Relaxed structures from a DFT study of the reaction GeH4(g) + NH2* → NH(GeH3)* + H2(g) (exchange with a surface group; the two bonds swap partners) at a surface In atom on otherwise clean InN(10-10)

They can include metastable forms and reference structures, such as a clean host or a free molecule. Learned potentials proposed many of the starting structures, and made any amorphous part.

A slab (GeH23In48N49), relaxed in r2SCAN+rVV10 with the first 48 atoms held:
121
Lattice="14.1508 0 0 0 11.4112 0 0 0 25" pbc="T T F"
H 0 5.147 6
H 3.538 5.147 6
H 7.075 5.147 6
H 10.613 5.147 6
H 0 10.852 6
H 3.538 10.852 6
H 7.075 10.852 6
H 10.613 10.852 6
H 0 2.487 6.701
H 3.538 2.487 6.701
H 7.075 2.487 6.701
H 10.613 2.487 6.701
H 0 8.193 6.701
H 3.538 8.193 6.701
H 7.075 8.193 6.701
H 10.613 8.193 6.701
In 0 0 7.658
In 3.538 0 7.658
In 7.075 0 7.658
In 10.613 0 7.658
N 0 2.165 7.658
N 3.538 2.165 7.658
N 7.075 2.165 7.658
N 10.613 2.165 7.658
In 0 5.706 7.658
In 3.538 5.706 7.658
In 7.075 5.706 7.658
In 10.613 5.706 7.658
N 0 7.87 7.658
N 3.538 7.87 7.658
N 7.075 7.87 7.658
N 10.613 7.87 7.658
In 1.769 2.853 8.68
In 5.307 2.853 8.68
In 8.844 2.853 8.68
In 12.382 2.853 8.68
N 1.769 5.018 8.68
N 5.307 5.018 8.68
N 8.844 5.018 8.68
N 12.382 5.018 8.68
In 1.769 8.558 8.68
In 5.307 8.558 8.68
In 8.844 8.558 8.68
In 12.382 8.558 8.68
N 1.769 10.723 8.68
N 5.307 10.723 8.68
N 8.844 10.723 8.68
N 12.382 10.723 8.68
N 1.75 2.126 10.679
N 5.323 2.126 10.68
N 8.828 2.148 10.728
N 12.404 2.144 10.728
In 8.847 5.646 10.74
In 12.389 5.645 10.747
In 1.751 5.655 10.729
In 5.317 5.67 10.717
N 1.758 7.829 10.699
N 5.318 7.841 10.702
N 8.84 7.831 10.707
N 12.385 7.83 10.704
In 1.759 11.365 10.729
In 5.307 11.364 10.729
In 8.848 11.375 10.737
In 12.389 11.372 10.741
In 3.534 2.854 11.634
In 10.62 2.844 11.71
N 3.55 5.015 11.732
In 3.53 8.53 11.684
In 0 8.554 11.708
In 7.078 8.565 11.697
In 10.616 8.55 11.693
N 3.535 10.669 11.718
In 0.04 2.831 11.771
In 7.039 2.828 11.752
N 0.005 4.988 11.783
N 7.062 4.989 11.773
N 10.611 5 11.781
N 0.001 10.712 11.785
N 7.077 10.72 11.776
N 10.614 10.707 11.768
N 3.525 2.111 13.586
N 10.618 2.127 13.806
In 3.47 5.654 13.799
In 7.108 5.66 13.835
N 0.01 7.801 13.777
N 3.545 7.812 13.776
N 7.055 7.819 13.793
N 10.609 7.818 13.781
In 3.504 11.391 13.787
N 0.088 2.141 13.883
N 7.004 2.158 13.873
In 0.036 5.631 13.903
In 10.625 5.659 13.9
In 0.02 11.391 13.909
In 7.076 11.402 13.887
In 10.622 11.377 13.886
In 8.841 8.712 14.534
In 12.395 8.698 14.53
In 5.289 8.765 14.511
In 8.832 2.993 14.566
In 12.422 2.987 14.571
In 1.77 8.693 14.58
In 5.147 2.768 14.791
In 1.931 2.914 14.795
N 5.294 4.931 14.754
N 8.835 5.023 14.843
N 12.393 5.015 14.838
N 1.795 10.723 14.831
N 8.841 10.732 14.821
N 12.389 10.718 14.824
N 5.276 10.782 14.802
N 1.797 4.998 14.861
H 5.27 5.265 15.72
N 3.588 2.486 16.372
H 1.503 7.573 16.518
H 3.575 1.521 16.7
H 3.513 6.202 17.039
H 3.607 3.072 17.202
Ge 2.123 6.576 17.526
H 1.202 5.395 17.721
H 2.262 7.381 18.822

A slab (GeH23In48N49), relaxed in r2SCAN+rVV10 with the first 48 atoms held:
121
Lattice="14.1508 0 0 0 11.4112 0 0 0 25" pbc="T T F"
H 0 5.147 6
H 3.538 5.147 6
H 7.075 5.147 6
H 10.613 5.147 6
H 0 10.852 6
H 3.538 10.852 6
H 7.075 10.852 6
H 10.613 10.852 6
H 0 2.487 6.701
H 3.538 2.487 6.701
H 7.075 2.487 6.701
H 10.613 2.487 6.701
H 0 8.193 6.701
H 3.538 8.193 6.701
H 7.075 8.193 6.701
H 10.613 8.193 6.701
In 0 0 7.658
In 3.538 0 7.658
In 7.075 0 7.658
In 10.613 0 7.658
N 0 2.165 7.658
N 3.538 2.165 7.658
N 7.075 2.165 7.658
N 10.613 2.165 7.658
In 0 5.706 7.658
In 3.538 5.706 7.658
In 7.075 5.706 7.658
In 10.613 5.706 7.658
N 0 7.87 7.658
N 3.538 7.87 7.658
N 7.075 7.87 7.658
N 10.613 7.87 7.658
In 1.769 2.853 8.68
In 5.307 2.853 8.68
In 8.844 2.853 8.68
In 12.382 2.853 8.68
N 1.769 5.018 8.68
N 5.307 5.018 8.68
N 8.844 5.018 8.68
N 12.382 5.018 8.68
In 1.769 8.558 8.68
In 5.307 8.558 8.68
In 8.844 8.558 8.68
In 12.382 8.558 8.68
N 1.769 10.723 8.68
N 5.307 10.723 8.68
N 8.844 10.723 8.68
N 12.382 10.723 8.68
N 1.749 2.126 10.68
N 5.326 2.129 10.681
N 8.827 2.147 10.726
N 12.402 2.146 10.729
In 8.847 5.645 10.739
In 12.388 5.641 10.748
In 1.751 5.653 10.73
In 5.318 5.667 10.717
N 1.757 7.829 10.7
N 5.32 7.839 10.7
N 8.842 7.83 10.706
N 12.384 7.828 10.703
In 1.758 11.365 10.731
In 5.306 11.368 10.728
In 8.849 11.377 10.735
In 12.387 11.374 10.742
In 3.535 2.854 11.634
In 10.614 2.844 11.717
N 3.551 5.015 11.732
In 3.534 8.53 11.675
In 10.617 8.549 11.693
In 7.08 8.561 11.693
In 14.147 8.552 11.705
N 3.536 10.67 11.721
In 0.039 2.832 11.773
In 7.044 2.83 11.758
N 0.004 4.989 11.784
N 7.062 4.991 11.772
N 10.609 5 11.778
N 0 10.711 11.789
N 7.078 10.716 11.771
N 10.612 10.706 11.772
N 3.525 2.111 13.587
N 10.611 2.129 13.804
In 3.47 5.65 13.802
In 7.114 5.655 13.835
N 0.007 7.798 13.783
N 3.554 7.809 13.772
N 7.056 7.818 13.789
N 10.609 7.818 13.781
In 3.511 11.395 13.791
N 0.09 2.14 13.885
N 7.01 2.163 13.868
In 0.034 5.625 13.912
In 10.614 5.654 13.898
In 0.013 11.394 13.913
In 7.077 11.408 13.868
In 10.618 11.381 13.886
In 1.773 8.7 14.533
In 8.841 8.711 14.528
In 12.392 8.698 14.533
In 5.295 8.769 14.505
In 8.832 2.983 14.624
In 12.416 2.984 14.565
In 5.153 2.768 14.788
In 1.934 2.916 14.802
N 5.295 4.932 14.755
N 12.385 5.01 14.829
N 1.795 10.719 14.826
N 8.834 10.733 14.836
N 12.383 10.719 14.831
N 5.284 10.786 14.808
N 1.797 4.997 14.854
N 8.833 5.026 14.853
H 5.268 5.262 15.721
N 3.598 2.486 16.371
H 8.989 1.946 16.575
H 3.586 1.526 16.714
H 6.928 0.558 16.848
H 3.608 3.087 17.192
Ge 8.219 0.985 17.525
H 9.147 11.258 17.882
H 7.915 1.848 18.751

A slab (GeH23In48N49), relaxed in r2SCAN+rVV10 with the first 48 atoms held:
121
Lattice="14.1508 0 0 0 11.4112 0 0 0 25" pbc="T T F"
H 0 5.147 6
H 3.538 5.147 6
H 7.075 5.147 6
H 10.613 5.147 6
H 0 10.852 6
H 3.538 10.852 6
H 7.075 10.852 6
H 10.613 10.852 6
H 0 2.487 6.701
H 3.538 2.487 6.701
H 7.075 2.487 6.701
H 10.613 2.487 6.701
H 0 8.193 6.701
H 3.538 8.193 6.701
H 7.075 8.193 6.701
H 10.613 8.193 6.701
In 0 0 7.658
In 3.538 0 7.658
In 7.075 0 7.658
In 10.613 0 7.658
N 0 2.165 7.658
N 3.538 2.165 7.658
N 7.075 2.165 7.658
N 10.613 2.165 7.658
In 0 5.706 7.658
In 3.538 5.706 7.658
In 7.075 5.706 7.658
In 10.613 5.706 7.658
N 0 7.87 7.658
N 3.538 7.87 7.658
N 7.075 7.87 7.658
N 10.613 7.87 7.658
In 1.769 2.853 8.68
In 5.307 2.853 8.68
In 8.844 2.853 8.68
In 12.382 2.853 8.68
N 1.769 5.018 8.68
N 5.307 5.018 8.68
N 8.844 5.018 8.68
N 12.382 5.018 8.68
In 1.769 8.558 8.68
In 5.307 8.558 8.68
In 8.844 8.558 8.68
In 12.382 8.558 8.68
N 1.769 10.723 8.68
N 5.307 10.723 8.68
N 8.844 10.723 8.68
N 12.382 10.723 8.68
N 1.747 2.128 10.68
N 5.322 2.127 10.681
N 8.829 2.148 10.729
N 12.406 2.145 10.728
In 8.846 5.646 10.739
In 12.389 5.641 10.748
In 1.75 5.652 10.73
In 5.317 5.668 10.717
N 1.758 7.828 10.699
N 5.321 7.84 10.701
N 8.84 7.83 10.706
N 12.382 7.828 10.703
In 1.759 11.367 10.729
In 5.307 11.366 10.73
In 8.848 11.376 10.737
In 12.387 11.374 10.74
In 3.531 2.855 11.635
In 10.623 2.842 11.715
N 3.552 5.016 11.732
In 3.535 8.531 11.675
In 14.148 8.55 11.702
In 7.08 8.566 11.696
In 10.615 8.551 11.692
N 3.534 10.671 11.722
In 0.038 2.832 11.781
In 7.039 2.828 11.751
N 0.005 4.989 11.783
N 7.062 4.989 11.774
N 10.608 4.999 11.777
N 0.001 10.708 11.782
N 7.077 10.72 11.778
N 10.614 10.708 11.77
N 3.523 2.113 13.589
N 10.619 2.127 13.808
In 3.466 5.652 13.802
In 7.107 5.661 13.836
N 0.01 7.796 13.779
N 3.553 7.811 13.772
N 7.056 7.82 13.792
N 10.607 7.818 13.778
In 3.509 11.397 13.791
N 0.084 2.143 13.886
N 7.004 2.16 13.872
In 0.032 5.623 13.911
In 10.627 5.658 13.894
In 0.011 11.395 13.896
In 7.078 11.405 13.889
In 10.622 11.377 13.888
In 1.772 8.702 14.53
In 8.842 8.713 14.533
In 12.393 8.693 14.526
In 5.293 8.77 14.507
In 8.832 2.996 14.562
In 12.415 2.984 14.605
In 5.148 2.773 14.791
In 1.929 2.917 14.804
N 5.292 4.935 14.756
N 8.836 5.025 14.842
N 12.387 5.019 14.838
N 1.789 10.722 14.828
N 8.842 10.733 14.827
N 12.39 10.711 14.828
N 5.277 10.786 14.808
N 1.796 4.999 14.856
H 5.264 5.266 15.722
N 3.598 2.483 16.373
H 3.595 1.521 16.71
H 12.38 1.959 16.69
H 0.125 0.379 17.018
H 3.607 3.08 17.195
H 0.426 2.845 17.348
Ge 13.639 1.652 17.537
H 13.192 1.562 18.989

A slab (GeH21In48N49), relaxed in r2SCAN+rVV10 with the first 48 atoms held:
119
Lattice="14.1508 0 0 0 11.4112 0 0 0 25" pbc="T T F"
H 0 5.147 6
H 3.538 5.147 6
H 7.075 5.147 6
H 10.613 5.147 6
H 0 10.852 6
H 3.538 10.852 6
H 7.075 10.852 6
H 10.613 10.852 6
H 0 2.487 6.701
H 3.538 2.487 6.701
H 7.075 2.487 6.701
H 10.613 2.487 6.701
H 0 8.193 6.701
H 3.538 8.193 6.701
H 7.075 8.193 6.701
H 10.613 8.193 6.701
In 0 0 7.658
In 3.538 0 7.658
In 7.075 0 7.658
In 10.613 0 7.658
N 0 2.165 7.658
N 3.538 2.165 7.658
N 7.075 2.165 7.658
N 10.613 2.165 7.658
In 0 5.706 7.658
In 3.538 5.706 7.658
In 7.075 5.706 7.658
In 10.613 5.706 7.658
N 0 7.87 7.658
N 3.538 7.87 7.658
N 7.075 7.87 7.658
N 10.613 7.87 7.658
In 1.769 2.853 8.68
In 5.307 2.853 8.68
In 8.844 2.853 8.68
In 12.382 2.853 8.68
N 1.769 5.018 8.68
N 5.307 5.018 8.68
N 8.844 5.018 8.68
N 12.382 5.018 8.68
In 1.769 8.558 8.68
In 5.307 8.558 8.68
In 8.844 8.558 8.68
In 12.382 8.558 8.68
N 1.769 10.723 8.68
N 5.307 10.723 8.68
N 8.844 10.723 8.68
N 12.382 10.723 8.68
N 1.748 2.125 10.68
N 5.323 2.127 10.68
N 8.827 2.147 10.727
N 12.403 2.144 10.729
In 8.847 5.646 10.739
In 12.389 5.643 10.748
In 1.751 5.653 10.73
In 5.317 5.668 10.718
N 1.757 7.829 10.699
N 5.321 7.839 10.701
N 8.841 7.83 10.707
N 12.383 7.829 10.705
In 1.758 11.364 10.731
In 5.308 11.365 10.73
In 8.847 11.375 10.737
In 12.388 11.372 10.741
In 3.534 2.856 11.632
In 10.618 2.843 11.711
N 3.551 5.016 11.733
In 3.534 8.529 11.676
In 10.616 8.55 11.696
In 7.081 8.566 11.698
In 14.147 8.552 11.706
N 3.535 10.668 11.72
In 0.038 2.834 11.77
In 7.038 2.827 11.754
N 0.005 4.989 11.784
N 7.063 4.989 11.771
N 10.608 4.999 11.779
N 0 10.709 11.786
N 7.077 10.72 11.777
N 10.613 10.707 11.767
N 3.528 2.106 13.583
N 10.615 2.125 13.805
In 3.467 5.651 13.806
In 7.108 5.66 13.833
N 0.009 7.798 13.785
N 3.551 7.809 13.773
N 7.057 7.818 13.792
N 10.61 7.819 13.783
In 3.513 11.39 13.789
N 0.084 2.139 13.881
N 7.002 2.159 13.874
In 0.036 5.625 13.914
In 10.622 5.659 13.897
In 0.012 11.393 13.909
In 7.078 11.404 13.889
In 10.62 11.375 13.885
In 1.773 8.704 14.535
In 8.841 8.712 14.537
In 12.393 8.698 14.537
In 5.293 8.764 14.513
In 8.83 2.993 14.569
In 12.417 2.985 14.571
N 5.295 4.932 14.748
In 5.143 2.772 14.792
In 1.93 2.909 14.786
N 8.834 5.024 14.84
N 12.388 5.012 14.832
N 1.793 10.724 14.826
N 8.841 10.732 14.824
N 12.387 10.719 14.828
N 5.279 10.781 14.804
N 1.796 4.989 14.856
H 5.264 5.262 15.714
N 3.582 2.523 16.392
H 3.558 1.536 16.656
H 3.941 4.982 17.527
Ge 3.535 3.57 17.932
H 2.124 3.582 18.512
H 4.524 3.026 18.963

A slab (GeH23In48N49), relaxed in r2SCAN+rVV10 with the first 48 atoms held:
121
Lattice="14.1508 0 0 0 11.4112 0 0 0 25" pbc="T T F"
H 0 5.147 6
H 3.538 5.147 6
H 7.075 5.147 6
H 10.613 5.147 6
H 0 10.852 6
H 3.538 10.852 6
H 7.075 10.852 6
H 10.613 10.852 6
H 0 2.487 6.701
H 3.538 2.487 6.701
H 7.075 2.487 6.701
H 10.613 2.487 6.701
H 0 8.193 6.701
H 3.538 8.193 6.701
H 7.075 8.193 6.701
H 10.613 8.193 6.701
In 0 0 7.658
In 3.538 0 7.658
In 7.075 0 7.658
In 10.613 0 7.658
N 0 2.165 7.658
N 3.538 2.165 7.658
N 7.075 2.165 7.658
N 10.613 2.165 7.658
In 0 5.706 7.658
In 3.538 5.706 7.658
In 7.075 5.706 7.658
In 10.613 5.706 7.658
N 0 7.87 7.658
N 3.538 7.87 7.658
N 7.075 7.87 7.658
N 10.613 7.87 7.658
In 1.769 2.853 8.68
In 5.307 2.853 8.68
In 8.844 2.853 8.68
In 12.382 2.853 8.68
N 1.769 5.018 8.68
N 5.307 5.018 8.68
N 8.844 5.018 8.68
N 12.382 5.018 8.68
In 1.769 8.558 8.68
In 5.307 8.558 8.68
In 8.844 8.558 8.68
In 12.382 8.558 8.68
N 1.769 10.723 8.68
N 5.307 10.723 8.68
N 8.844 10.723 8.68
N 12.382 10.723 8.68
N 1.749 2.126 10.679
N 5.323 2.126 10.68
N 8.828 2.148 10.728
N 12.404 2.144 10.728
In 8.847 5.646 10.74
In 12.389 5.645 10.747
In 1.751 5.655 10.729
In 5.317 5.67 10.717
N 1.757 7.829 10.699
N 5.318 7.841 10.702
N 8.84 7.83 10.707
N 12.385 7.83 10.704
In 1.759 11.364 10.729
In 5.306 11.364 10.729
In 8.847 11.375 10.737
In 12.389 11.372 10.741
In 3.534 2.854 11.634
In 10.619 2.844 11.71
N 3.55 5.014 11.733
In 3.53 8.529 11.684
In 10.616 8.55 11.693
In 0 8.554 11.708
In 7.078 8.565 11.697
N 3.535 10.669 11.718
In 0.039 2.83 11.771
In 7.038 2.828 11.752
N 0.005 4.987 11.782
N 7.062 4.989 11.774
N 10.61 5 11.781
N 0.001 10.712 11.785
N 7.077 10.719 11.776
N 10.614 10.707 11.768
N 3.525 2.11 13.586
N 10.618 2.127 13.806
In 3.47 5.653 13.799
In 7.108 5.66 13.836
N 0.01 7.801 13.777
N 3.546 7.811 13.776
N 7.055 7.818 13.793
N 10.609 7.818 13.781
In 3.504 11.39 13.788
N 0.088 2.14 13.882
N 7.004 2.158 13.873
In 0.035 5.631 13.901
In 10.624 5.659 13.9
In 0.02 11.39 13.909
In 7.076 11.402 13.887
In 10.622 11.376 13.886
In 8.841 8.712 14.534
In 12.395 8.697 14.53
In 5.289 8.765 14.511
In 8.831 2.993 14.566
In 12.421 2.987 14.57
In 1.77 8.692 14.582
In 5.146 2.767 14.792
In 1.931 2.913 14.795
N 5.292 4.931 14.756
N 8.835 5.023 14.843
N 12.393 5.014 14.838
N 1.794 10.722 14.832
N 8.841 10.732 14.82
N 12.389 10.717 14.824
N 5.275 10.783 14.803
N 1.795 4.997 14.859
H 5.268 5.264 15.721
N 3.587 2.486 16.372
H 1.558 7.584 16.505
H 3.574 1.522 16.704
H 3.42 6.055 17.142
H 3.606 3.075 17.201
Ge 2.031 6.529 17.537
H 1.005 5.426 17.653
H 2.137 7.317 18.848

A slab (GeH23In48N49), relaxed in r2SCAN+rVV10 with the first 48 atoms held:
121
Lattice="14.1508 0 0 0 11.4112 0 0 0 25" pbc="T T F"
H 0 5.147 6
H 3.538 5.147 6
H 7.075 5.147 6
H 10.613 5.147 6
H 0 10.852 6
H 3.538 10.852 6
H 7.075 10.852 6
H 10.613 10.852 6
H 0 2.487 6.701
H 3.538 2.487 6.701
H 7.075 2.487 6.701
H 10.613 2.487 6.701
H 0 8.193 6.701
H 3.538 8.193 6.701
H 7.075 8.193 6.701
H 10.613 8.193 6.701
In 0 0 7.658
In 3.538 0 7.658
In 7.075 0 7.658
In 10.613 0 7.658
N 0 2.165 7.658
N 3.538 2.165 7.658
N 7.075 2.165 7.658
N 10.613 2.165 7.658
In 0 5.706 7.658
In 3.538 5.706 7.658
In 7.075 5.706 7.658
In 10.613 5.706 7.658
N 0 7.87 7.658
N 3.538 7.87 7.658
N 7.075 7.87 7.658
N 10.613 7.87 7.658
In 1.769 2.853 8.68
In 5.307 2.853 8.68
In 8.844 2.853 8.68
In 12.382 2.853 8.68
N 1.769 5.018 8.68
N 5.307 5.018 8.68
N 8.844 5.018 8.68
N 12.382 5.018 8.68
In 1.769 8.558 8.68
In 5.307 8.558 8.68
In 8.844 8.558 8.68
In 12.382 8.558 8.68
N 1.769 10.723 8.68
N 5.307 10.723 8.68
N 8.844 10.723 8.68
N 12.382 10.723 8.68
N 1.749 2.126 10.68
N 5.326 2.129 10.681
N 8.827 2.147 10.727
N 12.402 2.146 10.729
In 8.847 5.646 10.738
In 12.388 5.641 10.748
In 1.75 5.653 10.73
In 5.318 5.667 10.717
N 1.757 7.83 10.7
N 5.319 7.839 10.7
N 8.842 7.83 10.706
N 12.384 7.828 10.703
In 1.758 11.365 10.731
In 5.306 11.369 10.727
In 8.849 11.377 10.735
In 12.388 11.374 10.742
In 3.535 2.854 11.634
In 10.615 2.844 11.716
N 3.551 5.015 11.732
In 3.534 8.53 11.675
In 10.617 8.549 11.693
In 7.079 8.562 11.693
In 14.147 8.552 11.705
N 3.536 10.67 11.721
In 0.039 2.832 11.773
In 7.044 2.83 11.759
N 0.004 4.989 11.784
N 7.063 4.991 11.772
N 10.609 5.001 11.778
N -0.001 10.711 11.789
N 7.077 10.716 11.771
N 10.612 10.706 11.771
N 3.526 2.111 13.587
N 10.612 2.129 13.803
In 3.47 5.65 13.802
In 7.114 5.655 13.836
N 0.006 7.798 13.784
N 3.553 7.81 13.772
N 7.055 7.818 13.789
N 10.61 7.818 13.781
In 3.511 11.395 13.79
N 0.09 2.141 13.885
N 7.011 2.163 13.87
In 0.034 5.625 13.913
In 10.614 5.655 13.898
In 0.012 11.394 13.913
In 7.075 11.408 13.869
In 10.618 11.381 13.885
In 1.773 8.7 14.534
In 8.841 8.71 14.526
In 12.391 8.7 14.535
In 5.294 8.769 14.505
In 8.834 2.983 14.624
In 12.417 2.984 14.565
In 5.153 2.768 14.789
In 1.934 2.916 14.802
N 5.295 4.932 14.755
N 12.385 5.01 14.829
N 1.795 10.719 14.826
N 8.834 10.732 14.831
N 12.382 10.721 14.833
N 5.283 10.786 14.809
N 1.797 4.997 14.854
N 8.833 5.026 14.853
H 5.267 5.264 15.721
N 3.599 2.483 16.372
H 9.03 1.94 16.572
H 3.588 1.522 16.71
H 6.965 0.569 16.869
H 3.609 3.08 17.195
Ge 8.281 0.959 17.519
H 9.203 11.213 17.822
H 8.024 1.794 18.777

A slab (GeH23In48N49), relaxed in r2SCAN+rVV10 with the first 48 atoms held:
121
Lattice="14.1508 0 0 0 11.4112 0 0 0 25" pbc="T T F"
H 0 5.147 6
H 3.538 5.147 6
H 7.075 5.147 6
H 10.613 5.147 6
H 0 10.852 6
H 3.538 10.852 6
H 7.075 10.852 6
H 10.613 10.852 6
H 0 2.487 6.701
H 3.538 2.487 6.701
H 7.075 2.487 6.701
H 10.613 2.487 6.701
H 0 8.193 6.701
H 3.538 8.193 6.701
H 7.075 8.193 6.701
H 10.613 8.193 6.701
In 0 0 7.658
In 3.538 0 7.658
In 7.075 0 7.658
In 10.613 0 7.658
N 0 2.165 7.658
N 3.538 2.165 7.658
N 7.075 2.165 7.658
N 10.613 2.165 7.658
In 0 5.706 7.658
In 3.538 5.706 7.658
In 7.075 5.706 7.658
In 10.613 5.706 7.658
N 0 7.87 7.658
N 3.538 7.87 7.658
N 7.075 7.87 7.658
N 10.613 7.87 7.658
In 1.769 2.853 8.68
In 5.307 2.853 8.68
In 8.844 2.853 8.68
In 12.382 2.853 8.68
N 1.769 5.018 8.68
N 5.307 5.018 8.68
N 8.844 5.018 8.68
N 12.382 5.018 8.68
In 1.769 8.558 8.68
In 5.307 8.558 8.68
In 8.844 8.558 8.68
In 12.382 8.558 8.68
N 1.769 10.723 8.68
N 5.307 10.723 8.68
N 8.844 10.723 8.68
N 12.382 10.723 8.68
N 1.747 2.128 10.68
N 5.323 2.127 10.68
N 8.829 2.148 10.729
N 12.405 2.144 10.728
In 8.847 5.645 10.739
In 12.388 5.641 10.748
In 1.75 5.652 10.73
In 5.318 5.668 10.717
N 1.758 7.828 10.699
N 5.321 7.84 10.701
N 8.84 7.83 10.706
N 12.382 7.828 10.703
In 1.759 11.368 10.728
In 5.307 11.366 10.73
In 8.848 11.376 10.738
In 12.387 11.374 10.74
In 3.532 2.855 11.634
In 10.623 2.842 11.716
N 3.551 5.016 11.732
In 3.535 8.53 11.675
In 14.148 8.55 11.701
In 7.08 8.566 11.697
In 10.615 8.551 11.693
N 3.533 10.67 11.721
In 0.038 2.833 11.78
In 7.039 2.828 11.752
N 0.004 4.99 11.783
N 7.062 4.989 11.774
N 10.609 4.998 11.777
N 0.001 10.708 11.782
N 7.077 10.72 11.777
N 10.615 10.708 11.771
N 3.524 2.112 13.587
N 10.619 2.126 13.808
In 3.466 5.652 13.802
In 7.107 5.66 13.837
N 0.01 7.796 13.778
N 3.553 7.811 13.771
N 7.056 7.819 13.793
N 10.607 7.817 13.779
In 3.507 11.396 13.79
N 0.084 2.143 13.885
N 7.003 2.16 13.873
In 0.031 5.622 13.91
In 10.627 5.657 13.895
In 0.011 11.394 13.896
In 7.077 11.405 13.889
In 10.623 11.377 13.89
In 1.772 8.701 14.53
In 8.842 8.712 14.534
In 12.393 8.692 14.528
In 5.293 8.77 14.508
In 8.833 2.993 14.563
In 12.415 2.983 14.608
In 5.146 2.771 14.791
In 1.929 2.917 14.8
N 5.291 4.934 14.758
N 8.836 5.023 14.841
N 12.387 5.019 14.839
N 1.788 10.721 14.829
N 8.841 10.732 14.826
N 12.391 10.711 14.831
N 5.275 10.786 14.807
N 1.795 4.998 14.855
H 5.263 5.265 15.724
N 3.588 2.478 16.37
H 3.583 1.513 16.699
H 12.393 1.933 16.658
H 0.275 0.507 16.878
H 3.596 3.067 17.198
Ge 13.637 1.629 17.527
H 0.303 2.918 17.565
H 13.125 1.282 18.915

A slab (GeH21In48N49), relaxed in r2SCAN+rVV10 with the first 48 atoms held:
119
Lattice="14.1508 0 0 0 11.4112 0 0 0 25" pbc="T T F"
H 0 5.147 6
H 3.538 5.147 6
H 7.075 5.147 6
H 10.613 5.147 6
H 0 10.852 6
H 3.538 10.852 6
H 7.075 10.852 6
H 10.613 10.852 6
H 0 2.487 6.701
H 3.538 2.487 6.701
H 7.075 2.487 6.701
H 10.613 2.487 6.701
H 0 8.193 6.701
H 3.538 8.193 6.701
H 7.075 8.193 6.701
H 10.613 8.193 6.701
In 0 0 7.658
In 3.538 0 7.658
In 7.075 0 7.658
In 10.613 0 7.658
N 0 2.165 7.658
N 3.538 2.165 7.658
N 7.075 2.165 7.658
N 10.613 2.165 7.658
In 0 5.706 7.658
In 3.538 5.706 7.658
In 7.075 5.706 7.658
In 10.613 5.706 7.658
N 0 7.87 7.658
N 3.538 7.87 7.658
N 7.075 7.87 7.658
N 10.613 7.87 7.658
In 1.769 2.853 8.68
In 5.307 2.853 8.68
In 8.844 2.853 8.68
In 12.382 2.853 8.68
N 1.769 5.018 8.68
N 5.307 5.018 8.68
N 8.844 5.018 8.68
N 12.382 5.018 8.68
In 1.769 8.558 8.68
In 5.307 8.558 8.68
In 8.844 8.558 8.68
In 12.382 8.558 8.68
N 1.769 10.723 8.68
N 5.307 10.723 8.68
N 8.844 10.723 8.68
N 12.382 10.723 8.68
N 1.78 2.14 10.709
N 5.31 2.13 10.693
N 8.843 2.134 10.697
N 12.375 2.136 10.711
In 1.767 5.649 10.736
In 12.38 5.648 10.743
In 5.305 5.667 10.719
In 8.85 5.652 10.733
N 1.769 7.83 10.704
N 5.303 7.842 10.703
N 8.845 7.832 10.703
N 12.382 7.831 10.703
In 1.767 11.371 10.735
In 5.309 11.366 10.733
In 8.846 11.369 10.735
In 12.378 11.367 10.738
In 0.001 2.841 11.7
In 3.563 2.832 11.721
In 7.072 2.841 11.711
In 10.596 2.839 11.722
N 7.061 5.002 11.749
In 3.533 8.559 11.691
In 7.078 8.553 11.689
In 10.614 8.551 11.698
In 14.149 8.55 11.695
N 0.004 4.997 11.774
N 3.552 4.993 11.763
N 10.61 4.996 11.773
N 0 10.705 11.766
N 3.537 10.709 11.766
N 7.075 10.701 11.763
N 10.611 10.705 11.772
N 7.076 2.159 13.736
N 0.001 2.116 13.788
N 3.558 2.146 13.789
N 10.598 2.119 13.803
In 7.131 5.641 13.819
In 3.5 5.656 13.828
N 0.003 7.816 13.78
N 3.548 7.81 13.782
N 7.062 7.8 13.776
N 10.606 7.81 13.779
In 7.087 0.008 13.861
In 10.594 5.649 13.894
In 14.148 5.66 13.892
In 3.526 11.398 13.872
In 10.608 11.375 13.892
In 14.144 11.37 13.883
In 1.772 8.706 14.538
In 5.312 8.746 14.502
In 8.835 8.702 14.532
In 12.376 8.696 14.542
In 1.777 2.987 14.554
In 12.374 2.993 14.551
In 8.824 2.944 14.679
In 5.324 2.779 14.836
N 5.31 4.943 14.769
N 1.777 5.016 14.837
N 8.832 5.007 14.844
N 12.378 5.016 14.826
N 1.77 10.724 14.818
N 8.831 10.719 14.82
N 12.379 10.715 14.824
N 5.31 10.755 14.813
H 5.313 5.266 15.739
H 5.47 0.947 16.613
H 8.445 2.205 16.559
N 5.595 1.953 16.756
Ge 7.167 2.262 17.574
H 7.239 3.701 18.067
H 7.549 1.226 18.623
